First-principles data

[ωB97M-V/SMD//B3LYP-D4] breaking of the Al-Sb bond in a cluster model of AlSb, Al(OH)2(H2O)-SbH2, on reaction with HF in the aqueous phase, 3 further explicit waters, etchant at 1 mol/L, a path on which the metal first binds the new group (remark: this method missed its lab check; includes the metal's uptake of water; the metal may hold too few waters): Gibbs energy of the second intermediate relative to the separated reactants (with the bond broken and a new group other than water on the metal, 25 °C) = -56.7 kJ/mol, ΔG(separated reactants → H-transfer TS3) at 25 °C = -36.9 kJ mol⁻¹
[r2SCAN on HSE06 geometries] hexagonal boron nitride, substitutional magnesium impurity at the boron site paired with a nitrogen-on-boron antisite defect (Mg_B–N_B), at the measured lattice, charge 0, spin 1/2, about C1 symmetry, nucleus: B with 3 N at 1.43 to 1.47 Å, 2.45 Å from the atom with the most spin: nuclear quadrupole coupling constant of ¹¹B = 3.49 MHz, ∫(ρ↑ − ρ↓) dV over the atom's Voronoi cell = 0.007 electrons
[LAK ΔSCF on r2SCAN geometries] non-crystalline In-Ga oxide of metal composition In:Ga = 1:1, O atom (neighbours Ga at 1.83 Å (which has 4 O), Ga at 1.86 Å (5 O), In at 2.16 Å (6 O)), defect-free, quenched sample 6 (remark: not checked against measurements; a learned potential made the glass): O 1s BE shift vs. mean O BE of the defect-free film = 0.35 eV
[r2SCAN+rVV10//rev-vdW-DF2] SiH4* → SiH3* + H* on Si-precovered Co/Si-terminated CoSi(100) (13.7 Si/nm²), 1.17 nm² cell (remark: the same calculation in rev-vdW-DF2 missed its lab check on clean surfaces' barriers; the slab's lower magnetic state isn't used): reaction barrier measured from the adsorbed reactant = 0.64 eV, transition-state energy relative to the separately adsorbed products = 1.72 eV, ETS − E(gas-phase reactant) = 0.38 eV
[r2SCAN on HSE06 geometries] 4H-SiC [P63mc], Se on C's site, 4H polytype, charge +1, spin 1/2, on the hexagonal site of C, about Cs symmetry: total net spin on carbon atoms = 0.28 electrons, total net spin on selenium atoms = 0.02 electrons, total net spin on silicon atoms = 0.70 electrons
[r2SCAN+rVV10] Ge(110), each top Ge atom capped by one H, after adsorption of 4.4 HF nm⁻², 1.36 nm² cell (remark: a rebuilt layer, which a real surface needn't reach): q_F from Bader charge analysis, averaged over added F with 1 Ge in the first coordination shell = -0.72 e, average F–Ge distance for added F with 1 bonded Ge neighbours = 1.730 Å
[HSE06 (partly with r2SCAN force constants) + T-matrix and Boltzmann transport] wurtzite InN [P63mc], Hf on In's site, charge +1, no free-carrier scattering, 1e20 defects/cm³, averaged over directions (remark: the same calculation in r2SCAN missed its lab check on dopants that give free carriers; the defect's scattering is probably a little low): relative lowering of the 300 K lattice thermal conductivity = 22 %, increase in thermal resistivity at 300 K = 2.1 m K/kW
[ωB97M-V//ωB97X-D3(BJ)] the gas-phase dissociation Ru(vtms)(CO)4 → Ru(CO)4 + SiMe3(vinyl), vtms: vinyltrimethylsilane (remark: not checked against measurements): 0 K bond dissociation energy = 1.31 eV
[PBEsol ΔSCF on r2SCAN+rVV10 geometries] amorphous HfO2 with 6.7 OH groups/nm², Si atom (in CH3Cl2Si; bonded to C and 2 Cl, and to O of the surface) of reacted SiMeCl3 (split into CH3Cl2Si (on O) and Cl (on Hf)), coverage 0.84 per nm² (remark: its lab check passed, but had no case like this; one small patch, and a learned potential made the glass; other products may be lower): Si 2p3/2 binding energy (referenced to the vacuum level of the adsorbate-free surface, calibrated to one measured line) = 107.10 eV
[HSE06 + transition-state theory with a kT/h prefactor] a regular N atom near the interface of Si3N4 on Si(001), 2.3 Å into the amorphous Si3N4 from interface 2, total charge +1, reaction: H in a bond of the channel → H on the interface's N (remark: one path at one site in one model; not checked against measurements): order of magnitude, log10(k/s⁻¹), of the forward rate with zero-point vibrational energy correction at 125 °C = -14.0, order of magnitude, log10(k/s⁻¹), of the forward rate with zero-point vibrational energy correction at 400 °C = -2.8, common logarithm of the zero-point-corrected back-reaction rate in s⁻¹ at 125 °C = -10.0, common logarithm of the zero-point-corrected back-reaction rate in s⁻¹ at 400 °C = -0.4
[binary-encounter-Bethe (BEB) theory on G0W0 levels//ωB97X-D3(BJ)] gaseous Ga(MeCp), name: (methylcyclopentadienyl)gallium (remark: not checked against measurements): total ionization cross section at an incident electron energy of 70 eV = 18.4 Å², total ionization cross section at an incident electron energy of 100 eV = 17.8 Å², total ionization cross section at an incident electron energy of 200 eV = 14.1 Å², total ionization cross section at an incident electron energy of 500 eV = 8.43 Å², total ionization cross section at an incident electron energy of 1000 eV = 5.20 Å²
[RPBE at r2SCAN's lattice] gallium mononitride (GaN), substitutional phosphorus impurity at the nitrogen site paired with a nitrogen vacancy (P_N–V_N), charge +3, Cs symmetry, local vibrational mode: the 2nd highest of 3, in a phonon gap (remark: its lab check passed, but had no case like this): harm. freq. = 420 cm^-1